Computed values

Within RPA+rSE@PBEsol//r2SCAN+rVV10, SiCl4 adsorption on the bare alpha-quartz SiO2(0001) slab capped by siloxane bridges (associative (non-dissociative) adsorption at 0.70 nm⁻²) (remark: not checked against measurements) is found to have an E_ads (negative for stable adsorption) of -0.31 eV.

Within r2SCAN+rVV10, HfCp(NMe2)3 adsorbed on hydroxylated monoclinic HfO2(-111), with 2.3 terminal OH, 2.3 bridging OH and 2.3 H2O per nm² (associative (non-dissociative) adsorption at 0.76 nm⁻²) (remark: not checked against measurements) is found to have an E_ads (negative for stable adsorption) of -1.09 eV.

Within rev-vdW-DF2//r2SCAN+rVV10, BCl3 adsorbed on bare rutile SnO2(110) (coverage 0.78 per nm², intact) (remark: not checked against measurements; depends on the slab's thickness; at best metastable, as a reacted form is lower in r2SCAN+rVV10) is found to have an E_ads (negative for stable adsorption) of -0.79 eV.

Ta(NMe2)5 adsorbed on Si(110), with one H on each top Si atom (associative (non-dissociative) adsorption at 0.80 nm⁻²) was studied in RPBE-D3//r2SCAN+rVV10 (remark: not checked against measurements), where its E_ads (negative for stable adsorption) equals -0.64 eV.

Within vdW-DF2, SiH3(NEt2) adsorbed on bare NiSi(010), in the setting Pnma, whose b is the shortest axis (associative (non-dissociative) adsorption at 0.89 nm⁻²) (remark: not checked against measurements; the thin slab distorts; the surface is metastable, as it has a lower form) is found to have an E_ads (negative for stable adsorption) of -0.37 eV.

Within rev-vdW-DF2, SiH3(NEt2) adsorbed on bare Cu(111) (associative (non-dissociative) adsorption at 1.14 nm⁻²) (remark: the same calculation in r2SCAN+rVV10 missed its lab check) is found to have an E_ads (negative for stable adsorption) of -0.92 eV.

Within rev-vdW-DF2, cyclo[CH(CH2CH3)CH2CH2CH2CH2]* on Ru(10-11) (remark: this method missed its lab check) is found to have an adsorption energy (negative values indicate binding) of -0.92 eV and a formation energy with CH4(g) and H2(g) as reference states of 3.72 eV.

ethanol on the clean Ni(111) surface (associative (non-dissociative) adsorption at 1.20 nm⁻²) was studied in rev-vdW-DF2 (remark: the same calculation in r2SCAN+rVV10 missed its lab check), where its E_ads (negative for stable adsorption) equals -0.66 eV.

Within r2SCAN+rVV10, HCOOH adsorbed on TiN(111) with O occupying all sites of the next N layer (associative (non-dissociative) adsorption at 1.08 nm⁻²) (remark: not checked against measurements; an idealized termination; at best metastable, as a reacted form is lower in r2SCAN+rVV10; a bond of the surface opens) is found to have an E_ads (negative for stable adsorption) of -0.69 eV.

Within r2SCAN+rVV10//rev-vdW-DF2, the SiH2Cl2 adsorbate on the Si termination of CoSi2(111) with an existing CH2CHCH2 adlayer (6.3 CH2CHCH2 nm⁻²) (1.12 nm² of surface per periodic cell) (remark: the same calculation in rev-vdW-DF2 missed its lab check on clean surfaces; the surface itself rearranges; the search may have missed a lower arrangement of the layer) is found to have an adsorption energy (negative values indicate binding) of -0.43 eV and a change in adsorbate binding energy from the clean surface (positive = weakened, negative = strengthened) of -0.07 eV.

CoCp(CO)2 adsorbed on bare Mo(110) (associative (non-dissociative) adsorption at 0.89 nm⁻²) was studied in vdW-DF2 (remark: the same calculation in r2SCAN+rVV10 missed its lab check), where its E_ads (negative for stable adsorption) equals -2.15 eV.

TiI4 on a β-Si3N4(0001) substrate with NH2 and NH areal densities of 6.0 and 6.0 nm⁻², respectively (associative (non-dissociative) adsorption at 0.67 nm⁻²) was studied in rev-vdW-DF2//r2SCAN+rVV10 (remark: not checked against measurements; a bond of the surface opens), where its E_ads (negative for stable adsorption) equals -0.61 eV.

MoF3 on Si-terminated hexagonal MoSi2(10-11) was studied in RPBE//rev-vdW-DF2 (remark: the same calculation in rev-vdW-DF2 missed its lab check; the surface itself rearranges; a bond is so stretched that an adsorbate may be little more than its pieces; some starts fell apart, so it may be short-lived), where its adsorption energy (negative values indicate binding) equals -2.58 eV and its formation energy relative to Mo(s), HF(g) and H2(g) equals -1.63 eV.

Within RPBE//rev-vdW-DF2, SiF3CH3 adsorbed on Si-terminated PtSi(011) (axes b < a < c) (remark: the same calculation in rev-vdW-DF2 missed its lab check) is found to have an adsorption energy (negative values indicate binding) of 0.13 eV and an E_f (vs. CH4(g), SiH4(g), HF(g), H2(g)) of -3.24 eV.

Within ωB97M-V//r2SCAN+rVV10, AlMe3 adsorbed on bare rutile TiO2(110) (associative (non-dissociative) adsorption at 0.87 nm⁻²) (remark: not checked against measurements; partly dissociated, with a bond stretched by over 18%; depends on the slab's thickness; counts from the monomer, though the vapour can be largely dimers; at best metastable, as a reacted form is lower in r2SCAN+rVV10) is found to have an E_ads (negative for stable adsorption) of -1.67 eV.

HF adsorbed on amorphous Al2O3 with 7.2 OH per nm² (coverage 0.90 per nm², intact) was studied in RPA+rSE@PBEsol//r2SCAN+rVV10 (remark: not checked against measurements; one small patch, and a learned potential made the glass; the surface is metastable, as it has a lower form; at best metastable, as a reacted form is lower in r2SCAN+rVV10), where its E_ads (negative for stable adsorption) equals -0.86 eV.

cyclo[CH2CH2CH2CH2CH2CH2]* on Ir(111) was studied in rev-vdW-DF2 (remark: this method missed its lab check), where its adsorption energy (negative values indicate binding) equals -0.71 eV and its formation energy with CH4(g) and H2(g) as reference states equals 3.10 eV.

CF2/hexagonal La2O3(0001) (clean) (associative (non-dissociative) adsorption at 0.83 nm⁻²) was studied in HSE06-D3//r2SCAN+rVV10 (remark: not checked against measurements; at best metastable, as a reacted form is lower in r2SCAN+rVV10), where its E_ads (negative for stable adsorption) equals -2.02 eV.

AlI3 adsorbed on Al-terminated θ-CuAl2(001) precovered with 15.7 Al per nm² (1.46 nm² cell) was studied in rev-vdW-DF2 (remark: this method missed its lab check on clean surfaces; an adsorbed state may be short-lived), where its adsorption energy (negative values indicate binding) equals -1.99 eV and its change in adsorbate binding energy from the clean surface (positive = weakened, negative = strengthened) equals 0.19 eV.

Within r2SCAN+rVV10, AlMe2Cl adsorbed on bare InP(110) (coverage 0.68 per nm², intact) (remark: this method missed its lab check; counts from the monomer, though the vapour can be largely dimers) is found to have an E_ads (negative for stable adsorption) of -1.87 eV.

AlMe3 adsorbed on AlN(10-10), with one NH2 on each top Al and one H on each top N (coverage 1.08 per nm², intact) was studied in rev-vdW-DF2//r2SCAN+rVV10 (remark: not checked against measurements; counts from the monomer, though the vapour can be largely dimers), where its E_ads (negative for stable adsorption) equals -1.23 eV.

Within vdW-DF2, trimethyl(pyrrolidino)silane adsorbed on bare β-Mo2N(001) (coverage 0.69 per nm², intact) (remark: the same calculation in r2SCAN+rVV10 missed its lab check; the surface is metastable, as it has a lower form) is found to have an E_ads (negative for stable adsorption) of -0.94 eV.

HCl adsorbed on Si-terminated IrSi(011) (axes b < a < c) was studied in optB88-vdW//rev-vdW-DF2 (remark: the same calculation in rev-vdW-DF2 missed its lab check), where its adsorption energy (negative values indicate binding) equals -0.36 eV.

Within HSE06-D3//r2SCAN+rVV10, HNMe2 adsorbed on bare MgO(100) (associative (non-dissociative) adsorption at 0.71 nm⁻²) is found to have an E_ads (negative for stable adsorption) of -0.93 eV.

EtSH adsorbed on bare bixbyite Y2O3(111) (associative (non-dissociative) adsorption at 0.52 nm⁻²) was studied in RPBE-D3//r2SCAN+rVV10 (remark: not checked against measurements; at best metastable, as a reacted form is lower in r2SCAN+rVV10), where its E_ads (negative for stable adsorption) equals -0.88 eV.

AlHCl2/Rh(111) was studied in RPBE//rev-vdW-DF2 (remark: the same calculation in rev-vdW-DF2 missed its lab check), where its adsorption energy (negative values indicate binding) equals -1.94 eV and its formation energy relative to Al(s), HCl(g) and H2(g) equals -3.56 eV.

Within RPBE-D3//r2SCAN+rVV10, PH3 adsorbate on 4H-SiC(0001) with a complete Si–OH termination layer (associative (non-dissociative) adsorption at 1.02 nm⁻²) (remark: not checked against measurements; an idealized termination) is found to have an E_ads (negative for stable adsorption) of -0.18 eV.

Within RPBE//rev-vdW-DF2, HCHO/C54-TiSi2(131) (Si/Ti-terminated, axis convention a < b < c) (remark: the same calculation in rev-vdW-DF2 missed its lab check) is found to have an adsorption energy (negative values indicate binding) of -1.66 eV and a formation energy relative to CH4(g), H2O(g) and H2(g) of 0.71 eV.

Within r2SCAN+rVV10, atomic H adsorbed on a free monolayer of h-BN (at an adsorbate coverage of 0.74 per square nanometre) (remark: not checked against measurements) is found to have an E_ads (negative for stable adsorption) of -0.07 eV and a binding energy relative to ½ H2 (negative = more stable than ½ H2) of 2.26 eV.

adsorbed H2S on the Si0.5Ge0.5(100)-2×1 surface with singly H-terminated dimers (one H per dimer atom) (associative (non-dissociative) adsorption at 0.82 nm⁻²) was studied in r2SCAN+rVV10 (remark: not checked against measurements; one random arrangement of the alloy), where its E_ads (negative for stable adsorption) equals -0.22 eV.

Within ωB97M-V//r2SCAN+rVV10, iPrOH adsorbed on bare monoclinic WO3(001) (coverage 0.92 per nm², intact) (remark: distant slab atoms move, so it may depend on the cell's size) is found to have an E_ads (negative for stable adsorption) of -1.51 eV.

Si(OEt)4 adsorbed on a free sheet of graphene (coverage 0.77 per nm², intact) was studied in rev-vdW-DF2//r2SCAN+rVV10 (remark: not checked against measurements), where its E_ads (negative for stable adsorption) equals -0.71 eV.